When Co2BeB2 [P4/mbm] is calculated with r²SCAN, the D$_{calc}$ is 6.42 g/cc, the decomposition energy (negative if stable) is 12 meV/atom, the crystal binding energy relative to isolated atoms is 5.40 eV per atom and the electronic DOS g(E$_{F}$) is 0.30 per eV per atom. When the (01-12) anti-CdI2-type Ti$_{2}$O surface [#164] is calculated with r²SCAN, the surface energy γ is 2.00 J/m^2. We ran r²SCAN on a neutral N vacancy in monoclinic ZrTa$_{3}$N$_{6}$ [#11] and found that its vacancy-induced Δμ$_{tot}$ is 0.00 Bohr magnetons. We ran r²SCAN on orthorhombic Sc$_{2}$SnO$_{5}$ [#63] and found that its shear modulus of elasticity is 65 GPa and its elastic modulus (E) is 173 GPa. When double perovskite Sr$_{2}$CaWO$_{6}$ [#14] is calculated with r²SCAN, the shear modulus of elasticity is 65 GPa and the elastic modulus (E) is 167 GPa. When zinc-blende BeSe is calculated with r²SCAN, the weighted surface energy of the Wulff shape is 0.56 J/m^2, the fraction of the Wulff shape covered by the predominant {hkl} family is 100 %, the ECS flatness is 1, the elongation of the Wulff polyhedron is 1, the degree of sphericity of the equilibrium crystal habit is 0.90 and the formation energy of a 5 nm nanoparticle is -0.859 eV per atom. When orthorhombic Zr$_{3}$NiGe$_{2}$ [#62] is calculated with r²SCAN, the formation enthalpy is -0.81 eV per atom. We ran r²SCAN on triclinic Ba$_{12}$CuRu$_{3}$O$_{28}$ [#1] (remark: the magnetic order is undecided) and found that its largest site-resolved magnetic moment is 0.86 Bohr magnetons, its magnetization is 0.05 T and its energy advantage of parallel spin alignment over the best alternative arrangement is 1 meV per magnetic atom. When orthorhombic AuSr2N [Cmcm] is calculated with r²SCAN, the D$_{calc}$ is 6.82 g/cc, the decomposition energy (negative if stable) is 3 meV/atom, the crystal binding energy relative to isolated atoms is 3.70 eV per atom and the electronic DOS g(E$_{F}$) is 0.08 per eV per atom. We ran r2SCAN+rVV10 on NiTiF6 [R-3] and found that its D$_{calc}$ is 3.86 g/cc, its decomposition energy (negative if stable) is -41 meV/atom and its crystal binding energy relative to isolated atoms is 5.07 eV per atom. When the (1 0 2) tetragonal ordered MgTe$_{0.5}$S$_{0.5}$ surface [#122] is calculated with r²SCAN, the surface energy γ is 0.48 J/m^2. We ran r2SCAN+rVV10 on Sr4As2O [I4/mmm] and found that its D$_{calc}$ is 4.52 g/cc, its decomposition energy (negative if stable) is -44 meV/atom and its crystal binding energy relative to isolated atoms is 4.27 eV per atom.